r²SCAN+rVV10 run on amorphous Hf2Si2O5N2, reaction Hf-N + H2 → Hf-H + H-N of one molecule with one Hf-N bond, at one 2.05 Å bond picked for a low transition state, with the attacked Hf bonded to 4 O and 1 N, and the leaving N to 1 Si and 2 Hf at angles of 99° and 122° to the bond, at the transition state (remark: a learned potential made the glass; the attacked bond doesn't fully break) finished: net Bader charge of the hafnium atom under attack = 2.56 e, AIM charge on the departing nitrogen atom = -1.87 e, net Bader charge on the reacting molecule's attacking H = -0.36 e, transferred-H Bader charge = 0.30 e